HfO4Si (I4_1/amd), nitrogen atom occupying an oxygen lattice site complexed with silicon on the hafnium site, Cs geometry, charge q = 0 by PBEsol at r2SCAN's lattice (remark: may depend on the cell's size and k-points) → average Si–O bond length over 3 bonds to the defect Si 1.838 Å, shortest N–Si bond length at the defect 1.768 Å
alpha-Al2O3 (R-3c), Si on Al's site next to a vacancy of Al, charge +1, C3 symmetry by r²SCAN (remark: the ground state's spin is unsure) → average Si–O bond length over 3 bonds to the defect Si 1.767 Å, net μ_spin 3 μ_B